Computed values

| Formula | Space group | Method | Remark | Result |
|---|---|---|---|---|
| BaAuScSe3 | Cmcm | r2SCAN+rVV10 | has imaginary modes | most negative vibrational frequency of the lattice -36 cm-1; upper limit of the phonon spectrum 250 cm-1; maximum longitudinal phonon frequency at the Gamma point 250 cm-1 |
| CsKPaBr$_{6}$ | P$\bar{3}$1c | r2SCAN+rVV10 | has imaginary modes | most negative vibrational frequency of the lattice -23 cm-1; upper limit of the phonon spectrum 203 cm-1 |